We ran PBEsol on tetragonal Hg$_5$S$_4$Se (I4/mmm) and found that its average volume per atom is 20.9 A^3/atom. We ran LDA on Ag3SO4F (P-43m) (-2% uniaxial strain along [110]) and found that its average volume per atom is 13.0 A^3/atom. We ran TM on monoclinic BeMgSe$_2$ (C2) and found that its average volume per atom is 21.1 A^3/atom. We ran r2SCAN+D3(BJ) on cubic Mg$_6$TiO$_8$ (Fm$\bar{3}$m) and found that its average volume per atom is 9.8 A^3/atom.